Calculated properties

We ran RPA@r²SCAN on ZnTiF6 (Fm-3m) and found that its ΔHf is -3.10 eV atom⁻¹. We ran hybrid DFT (HSE06) on Be4SO3 (Amm2, orthorhombic) ((001) plane strained biaxially by -2%) and found that its theoretical band-gap energy is 4.04 eV. We ran PET-MAD-S 1.6 (machine-learned potential) on CuPdAg4 (C2/m, monoclinic) (remark: without LO-TO splitting) and found that its highest-frequency Γ mode without LO–TO splitting is 193 1/cm. We ran DFT (PBEsol) on Ag2AcLaSe4 (P2/m, monoclinic) and found that its mean atomic volume is 25.3 Å³ per atom. We ran DFT (LDA) on BaSrZrS4 (P2_1/m, monoclinic) (in the BaSrTiS4 lattice) and found that its theoretical lowest direct bandgap is 2.133 eV. When Rb2P5N (Fmmm, orthorhombic) is calculated with DFT (r2SCAN) (remark: doubtful), the CBM effective mass is 1.00 m₀. We ran PET-OMat-S (machine-learned potential) on PdPt2Sb2 (R-3m) and found that its mean atomic volume is 20.4 Å³ per atom. We ran PET-OMAD-S (machine-learned potential) on LiLaPtSn (F-43m) (remark: without LO-TO splitting) and found that its highest-frequency Γ mode without LO–TO splitting is 271 1/cm. We ran PET-MAD-S 1.6 (machine-learned potential) on CuGa3As2Se2 (P-4m2) (at 3 GPa) and found that its mean atomic volume is 21.4 Å³ per atom. We ran PET-OMAD-S (machine-learned potential) on ScAgZnAl (F-43m, cubic) (in the ScCuZnAl lattice) and found that its lowest ω_opt(Γ) (< 0 if imaginary) is 145.7 1/cm. When IrB (Cmcm, orthorhombic) is calculated with DFT (r2SCAN), the calculated density is 16.32 g/cm^3, the mean nearest-neighbour distance is 2.062 Å, the length of lattice vector a is 3.227 Å, the cell length b is 7.215 Å, the lattice constant c is 3.548 Å and the mean Ir-site bond distance (CN = 7) is 2.335 Å. When CsRbTe2 (Pmc21) is calculated with DFT (PBEsol) (remark: without LO-TO splitting), the highest-frequency Γ mode without LO–TO splitting is 159 1/cm. We ran HSE12s on Ga2AlAsSb2 (P3m1, trigonal) (in the Ga2AlPSb2 lattice) and found that its theoretical band-gap energy is 0.32 eV. We ran DFT (PBEsol) on ordered PbS0.4Se0.6 (I4/mmm, tetragonal) (remark: doubtful: the gap is so narrow that the bands may be inverted) and found that its directional harmonic mean hole mass ⟨1/mh*⟩⁻¹ is 0.105 m₀. When Ga5N2As3 (I-4m2) is calculated with hybrid DFT (HSE06), the ΔHf is -0.23 eV atom⁻¹. We ran r²SCAN+rVV10 on Ta5Mo (P4/mmm, tetragonal) and found that its near-Fermi-level density of states (DOS, window half-width ≈ 0.2 eV) is 1.066 states/eV per atom.